- amorphous InGaZnO_x (In/Ga/Zn molar ratio 10/1/1), O atom (neighbours In at 2.06 Å (which has 5 O), In at 2.11 Å (5 O), In at 2.11 Å (6 O); 2.98 Å from the defect) at an O vacancy holding one H (charge +1; as H on metal; the missing O was bonded to 4 In; nearest metals In at 2.1 Å, In at 2.2 Å, In at 2.3 Å, In at 2.6 Å and In at 3.5 Å): LAK ΔSCF on r²SCAN geometries (remark: not checked against measurements; a learned potential made the glass; without the cell's charged background, about 0.2 eV higher per unit of positive charge) ΔBE(O 1s) relative to the O mean in the defect-free film 0.04 eV
- W(110) (clean surface), O atom (in C6H5CoO; bonded to C, and to W of the surface) of the adsorbed product of the step CoCp(CO)2 → Co(C5H5)(CO)* + CO*, surface coverage 0.88 nm⁻²: r²SCAN ΔSCF on r²SCAN+rVV10 geometries (remark: not checked against measurements; the product may have lower forms) core-level O 1s binding-energy shift (relative to O bonded to C in gaseous CoCp(CO)2, after adding the adsorbate-free surface's work function) -3.46 eV, initial-state part of the O 1s shift (relative to O bonded to C in gaseous CoCp(CO)2, after adding the adsorbate-free surface's work function) -0.14 eV, final-state (screening) part of the O 1s shift (relative to O bonded to C in gaseous CoCp(CO)2, after adding the adsorbate-free surface's work function) -3.32 eV
- amorphous InGaZnO4 of low density (5.53 g/cm³), O atom (neighbours Zn at 1.92 Å (which has 4 O), Zn at 1.96 Å (4 O), Zn at 2.01 Å (4 O), Ga at 2.08 Å (5 O)), defect-free, quenched sample 6: LAK ΔSCF on r²SCAN geometries (remark: not checked against measurements; a learned potential made the glass) ΔBE(O 1s) relative to the O mean in the defect-free film -0.06 eV
- OH-terminated α-cristobalite SiO2(101) bearing 4.9 single Si–OH groups per square nanometer, O atom (in Cl3H2HfO3Zr; bonded to Zr and Hf) of the adsorbed product of the step Hf-O-H* + ZrCl4 → Hf-O-ZrCl3* + HCl (earlier: HfCl4 binds at O-H and loses Cl as HCl, then H2O replaces the grafted group's Cl with OH, releasing HCl (three times)), surface coverage 0.61 nm⁻²: HSE06 ΔSCF on r²SCAN+rVV10 geometries (remark: not checked against measurements; the product may have lower forms) O 1s BE shift from O with 2 bonded H neighbors in H2O vapor -3.47 eV
- amorphous InGaZnO_x (In/Ga/Zn molar ratio 4/2/3), O atom (neighbours Ga at 1.82 Å (which has 4 O), Zn at 2.04 Å (3 O), In at 2.10 Å (5 O); 2.38 Å from the defect) at an O vacancy (charge +2; the missing O was bonded to 2 In, 1 Ga and 1 Zn; nearest metals Zn at 1.8 Å, Ga at 2.5 Å, In at 2.6 Å, In at 2.7 Å and Zn at 3.5 Å): LAK ΔSCF on r²SCAN geometries (remark: not checked against measurements; a learned potential made the glass; the structure isn't a minimum in HSE06; without the cell's charged background, about 0.2 eV higher per unit of positive charge) ΔBE(O 1s) relative to the O mean in the defect-free film 0.22 eV
- amorphous InGaZnO_x (In/Ga/Zn molar ratio 2/1/2), O atom (of those within 4 Å) whose 1s level changes most at an O vacancy holding two H (charge 0): LAK ΔSCF on r²SCAN geometries (remark: not checked against measurements; a learned potential made the glass; some sites include a lasting rearrangement of the glass) average O 1s chemical shift from the mean oxygen binding energy in the defect-free film (4 sites) 0.00 eV, minimum ΔEB(O 1s) over 4 sites, referenced to the mean for O in the defect-free film -0.78 eV, Eb(O 1s, highest of 4 sites) − Eb(O 1s, defect-free film mean) 0.74 eV, 1σ of the O 1s CLS (N = 4 sites) 0.63 eV
- Al2O3/Ga-terminated GaAs(001), O atom (bonded to 3 Al at 1.73 to 1.87 Å; 6.2 Å into the amorphous Al2O3 from the interface) in a stack: HSE06 ΔSCF (remark: atoms' shifts narrowly missed their lab check; one small model of the interface) O 1s CLS vs. mean BE inside a-Al2O3 0.05 eV
- amorphous In3GaZn2O8 capped with amorphous Al2O3, O atom (bonded to 1 H at 1.02 Å and 2 Al at 1.75 to 1.81 Å; bonded to the added H; 3.6 Å into the amorphous Al2O3 from the interface) at interstitial H (charge +1; 4.1 Å into the amorphous Al2O3 from the interface) in a stack: r²SCAN ΔSCF on HSE06 geometries (remark: atoms' shifts narrowly missed their lab check; one small model of the interface; includes a wider rearrangement of the stack) defect-induced shift in the O 1s binding energy of the same atom 1.63 eV
- monoclinic zirconia, Al–vacancy defect pair (Al_Zr–V_O), charge -1, on the O site with 4 Zr at 2.15 to 2.27 Å, atom: O with 1 Al at 1.99 Å and 3 Zr at 2.16 to 2.56 Å, 2.0 Å from the defect: r²SCAN ΔSCF (remark: such values missed their lab check) O 1s BE shift referenced to the same crystallographic site in the pristine host -0.53 eV, O 1s XPS chemical shift vs. the mean of all oxygen sites in the defect-free crystal -0.30 eV, O 1s initial-state CLS vs. the equivalent site in defect-free bulk -0.41 eV, final-state relaxation contribution to the O 1s BE shift from the perfect-lattice value at the same site -0.12 eV
- α-Al2O3 in R-3c, S on O's site, charge 0, atom: O with 4 Al at 1.83 to 2.09 Å, 2.7 Å from the defect: r²SCAN ΔSCF (remark: such values missed their lab check) O 1s XPS chemical shift relative to the defect-free host -0.35 eV, O 1s initial-state CLS vs. defect-free bulk -0.19 eV, final-state contribution to the O 1s core-level shift relative to the perfect crystal -0.16 eV
- pristine RuAl(110), O atom (in C5MoO5; bonded to C, and to Ru of the surface; one of 2 alike) of reacted Mo(CO)6 (split into C5MoO5 (on Al and Ru) and CO (on Al and Ru)), surface coverage 1.00 nm⁻²: RPBE ΔSCF on r²SCAN+rVV10 geometries (remark: not checked against measurements; other products may be lower) core-level shift (CLS) of O 1s, after addition of the surface's pre-adsorption work function, with respect to O bound to C in the free hexacarbonylmolybdenum(0) molecule -4.18 eV
- amorphous SiO2 film with Ru(0001) top and bottom electrodes and 1.1 × 10¹⁴ cm⁻² of extra oxygen, O atom (bonded to 2 Si at 1.61 to 1.62 Å with an angle of 146°; 2.5 Å from the defect's centre; 3.5 Å into the amorphous SiO2 from the electrode's outer plane) at F on O's site (2.4 Å into the amorphous SiO2 from the electrode's outer plane) in a stack: LAK ΔSCF on r²SCAN geometries (remark: atoms' shifts narrowly missed their lab check; one small model of the interface) defect-induced shift in the O 1s binding energy of the same atom 0.69 eV
- bixbyite indium oxide in Ia-3, Al–C defect pair (Al_In–C_O), charge +2, on the In site with 6 O at 2.13 to 2.23 Å, atom: O with 1 C at 1.29 Å and 2 In at 2.26 to 2.40 Å, 1.3 Å from the defect: r²SCAN ΔSCF (remark: such values missed their lab check; less sure, as charge may have moved towards the hole) O 1s XPS chemical shift relative to the defect-free host 2.95 eV, final-state contribution to the O 1s core-level shift relative to the perfect crystal 0.36 eV
- SiO2 on Si(001) (model 2), O atom (bonded to 2 Si at 1.62 Å with an angle of 132°; 3.2 Å from the defect's centre; 4.8 Å into the amorphous SiO2 from the interface) at interstitial H (charge -1; 3.8 Å into the amorphous SiO2 from the interface) in a stack: HSE06 ΔSCF (remark: atoms' shifts narrowly missed their lab check; one small model of the interface) O 1s binding energy shift relative to the average inside the defect-free amorphous SiO2 -0.55 eV
- amorphous InGaZnO_x (In/Ga/Zn molar ratio 3/1/1), O atom (neighbours Zn at 2.00 Å (which has 4 O), In at 2.10 Å (5 O), In at 2.16 Å (6 O), In at 2.53 Å (6 O)), pristine, quenched model 4: r²SCAN ΔSCF (remark: not checked against measurements; a learned potential made the glass) ΔBE(O 1s) relative to the O mean in the defect-free film -0.20 eV
- orthorhombic Hf0.5Zr0.5O2(100) slab supported on non-crystalline SiO2, O atom (bonded to 1 Si at 1.61 Å and 1 Hf at 2.10 Å with an angle of 128°; 4.9 Å from the defect's centre; 0.7 Å into the amorphous SiO2 from the interface) at an O vacancy (charge 0; 0.4 Å into the orthorhombic Hf0.5Zr0.5O2 from the interface) in a stack: r²SCAN ΔSCF on HSE06 geometries (remark: atoms' shifts narrowly missed their lab check; one small model of the interface; the alloy is an ordered stand-in; includes this model's interface dipole) core-level O 1s binding-energy shift (relative to the mean line inside the orthorhombic Hf0.5Zr0.5O2 without the defect) -0.20 eV
- amorphous In-Ga-Zn oxide (In:Ga:Zn = 1:3:2), O atom (neighbours Ga at 1.93 Å (which has 4 O), Ga at 1.96 Å (3 O), Ga at 2.01 Å (4 O), In at 2.41 Å (5 O); 2.36 Å from the defect) at an O vacancy (charge 0; the missing O was bonded to 3 Ga; nearest metals Ga at 1.4 Å, Ga at 1.7 Å, Ga at 2.1 Å, Ga at 3.5 Å and Ga at 3.5 Å): LAK ΔSCF on r²SCAN geometries (remark: not checked against measurements; a learned potential made the glass) ΔBE(O 1s) relative to the O mean in the defect-free film 0.83 eV
- monoclinic HfO2 in P21/c, interstitial N next to interstitial N, charge -2, on the O site with 3 Hf at 2.04 to 2.14 Å, atom: O with 4 Hf at 2.10 to 2.57 Å, 2 N at 2.31 to 2.65 Å and 3 O at 2.39 to 2.56 Å, part of the defect: PBEsol ΔSCF on r²SCAN geometries (remark: such values missed their lab check) O 1s XPS chemical shift vs. the mean of all oxygen sites in the defect-free crystal -1.33 eV
- zinc oxide, Zr-on-Zn substitution (Zr_Zn), charge +2, atom: O with 1 Zr at 1.99 Å and 3 Zn at 2.08 Å, 2.0 Å from the defect: PBEsol ΔSCF on r²SCAN geometries (remark: such values missed their lab check) O 1s XPS chemical shift relative to the defect-free host 1.41 eV
- amorphous indium zinc oxide with an atomic In:Zn ratio of 1:1, O atom (of a hydroxyl; neighbours In at 2.15 Å (which has 6 O), In at 2.23 Å (5 O), In at 2.43 Å (5 O); H at 0.976 Å; 0.98 Å from the defect) at interstitial H (charge -1; as a hydroxyl; nearest metals In at 2.6 Å, In at 2.6 Å, Zn at 2.7 Å, In at 2.7 Å and Zn at 2.7 Å): HSE06 ΔSCF on r²SCAN geometries (remark: a learned potential made the glass; the structure isn't a minimum in HSE06; it may ionize in a larger cell; metals trap two of the electrons, and in HSE06 such forms are almost never as stable as charge +1; includes a lasting rearrangement of the glass; without the cell's charged background, about 0.2 eV higher per unit of positive charge) ΔBE(O 1s) relative to the O mean in the defect-free film 1.74 eV
- amorphous gallium zinc oxide with an atomic Ga:Zn ratio of 1:1, O atom (neighbours Ga at 1.86 Å (which has 4 O), Ga at 1.94 Å (3 O), Zn at 1.94 Å (4 O); 3.08 Å from the defect) at an O vacancy (charge 0; the missing O was bonded to 1 Ga and 2 Zn; nearest metals Ga at 1.4 Å, Zn at 1.6 Å, Zn at 2.2 Å, Ga at 3.1 Å and Ga at 3.5 Å): r²SCAN ΔSCF (remark: not checked against measurements; a learned potential made the glass) ΔBE(O 1s) relative to the O mean in the defect-free film -0.09 eV
- 4H-SiC with SiO2 films on its polar faces (model 4), O atom (bonded to 2 Si at 1.64 Å with an angle of 131°; 3.1 Å from the defect's centre; 0.9 Å into the amorphous SiO2 from the interface at the Si face (0001) of 4H-SiC) at a regular C-C bond with added H (charge 0; spin moment 1 μB; 1.0 Å into the 4H-SiC from the interface at the Si face (0001) of 4H-SiC) in a stack: HSE06 ΔSCF (remark: atoms' shifts narrowly missed their lab check; one small model of the interface; the mean of any spin-split line; the passivant doesn't stay bonded at the defect; the named bond stays whole, and another breaks) O 1s binding energy shift relative to the average inside the defect-free amorphous SiO2 -0.83 eV
- amorphous InGaZnO_x (In/Ga/Zn molar ratio 4/1/1), O atom (of a hydroxyl; neighbours In at 2.12 Å (which has 6 O), In at 2.27 Å (4 O), In at 2.48 Å (6 O); H at 0.987 Å; 0.99 Å from the defect) at interstitial H (charge -1; as a hydroxyl; nearest metals In at 2.3 Å, Zn at 2.4 Å, In at 2.5 Å, Zn at 2.5 Å and In at 2.7 Å): HSE06 ΔSCF on r²SCAN geometries (remark: a learned potential made the glass; it may ionize in a larger cell; metals trap two of the electrons, and in HSE06 such forms are almost never as stable as charge +1; without the cell's charged background, about 0.2 eV higher per unit of positive charge) ΔBE(O 1s) relative to the O mean in the defect-free film 0.63 eV
- Cu(111) (clean surface), O atom (bonded to 3 Cu of the surface) of reacted N2O (split into N2 (on Cu) and O (on Cu)), surface coverage 1.14 nm⁻²: RPBE ΔSCF on r²SCAN+rVV10 geometries (remark: not checked against measurements; other products may be lower) O 1s XPS chemical shift referenced to O bonded to N in the free N2O molecule after addition of the adsorbate-free surface's work function -8.19 eV